With HSE06, we obtain for substitutional aluminum on the tin site in SnSbAs2 (#160) (1 out of 7) a density of states within about 0.4 eV of the Fermi energy of 0.329 states/eV per atom.

With PBEsol, we obtain for a neutral Pd vacancy (site 1 of 5) in Pd14InSb (P4/mmm) (32-atom cell) (remark: doubtful: the average over energy may be far from the value at the Fermi level itself, and can even change the other way) a density of states within about 0.4 eV of the Fermi energy of 1.076 states/eV per atom.